Computed values

1. cubic ZrTc in Pm-3m: derived from our DFT code (r2SCAN), and from the RPA on the lowest face (on RPBE's orbitals, with r2SCAN's relaxation) shear modulus–atomic spacing product normalised to the RPA surface energy γ_RPA 7.0
2. VW in Imma: derived from our DFT code (r2SCAN), and from the RPA on the lowest face (on RPBE's orbitals, with r2SCAN's relaxation) shear modulus–atomic spacing product normalised to the RPA surface energy γ_RPA 5.4
3. B2 ScRu in Pm-3m: derived from our DFT code (r2SCAN), and from the RPA on the lowest face (on RPBE's orbitals, with r2SCAN's relaxation) shear modulus–atomic spacing product normalised to the RPA surface energy γ_RPA 6.6
4. orthorhombic ZrNbNi6 in Pmm2: derived from our DFT code (PBEsol), and from the RPA on the lowest face (on RPBE's orbitals, with PBEsol's relaxation) shear modulus–atomic spacing product normalised to the RPA surface energy γ_RPA 7.5
5. orthorhombic Ca2Pd2Ga in Immm: derived from our DFT code (r2SCAN), and from the RPA on the lowest face (on RPBE's orbitals, with r2SCAN's relaxation) shear modulus–atomic spacing product normalised to the RPA surface energy γ_RPA 9.4
6. orthorhombic Ni4Zn2AlGe in Pmmm: derived from VASP (r2SCAN), and from the RPA on the lowest face (on RPBE's orbitals, with r2SCAN's relaxation) shear modulus–atomic spacing product normalised to the RPA surface energy γ_RPA 7.8
7. ThZrBi in P4/nmm: derived from our DFT code (r2SCAN+rVV10), and from the RPA on the lowest face (on RPBE's orbitals, with r2SCAN+rVV10's relaxation) shear modulus–atomic spacing product normalised to the RPA surface energy γ_RPA 7.7
8. cubic ScVRu2 in Fm-3m: derived from our DFT code (r2SCAN), and from the RPA on the lowest face (on RPBE's orbitals, with r2SCAN's relaxation) shear modulus–atomic spacing product normalised to the RPA surface energy γ_RPA 8.8
9. hexagonal ordered Hf0.5Zr0.5Ni3 in P63/mmc: derived from our DFT code (r2SCAN), and from the RPA on the lowest face (on RPBE's orbitals, with r2SCAN's relaxation) shear modulus–atomic spacing product normalised to the RPA surface energy γ_RPA 9.0